Computed values

Sr2HfTiO6 (Pmm2) | r2SCAN meta-GGA (remark: doubtful: it includes the strain energy of another functional's geometry) | energy of formation -3.6 eV per atom
Y2Rb2S3O (Pm, No. 6) | MACE-MPA-0 (machine-learned potential) | bulk modulus 39 GPa
AlIrRuTi (P4mm, No. 99), uniaxially strained by +3% along [001] | DFT (PBE) | lowest optical phonon at the zone centre (negative if imaginary) 131.4 cm⁻¹
PbCdO2 (P4mm, No. 99) | rev-vdW-DF2 | mean electron mass 0.43 electron masses
Sn3GeSi2N8 (Pm), +1% biaxial strain in the (001) plane | PET-MAD-S 1.6 (machine-learned potential) | energy relative to the unstrained cell 2.121 meV/atom | mean in-plane stress, positive in tension 2.450 GPa
SnGe2SiO8 (Cmmm), -1.5% uniaxial strain along [100], other dimensions held | DFT-LDA | calculated smallest direct gap 1.890 eV
In2LiH6 (P321, No. 150) | RPBE+D3 | density of states within about 0.2 eV of the Fermi level 0.137 states/eV per atom
TiV2W3N6 (Imm2), +3% uniaxial strain along [001] | r2SCAN meta-GGA | lattice constant a 5.489 Å | lattice constant b 8.445 Å | lattice constant c 5.043 Å | density 11.16 g/cm³ | mean distance to the nearest neighbour 2.129 Å | shortest distance from W to its first shell of neighbours 2.122 Å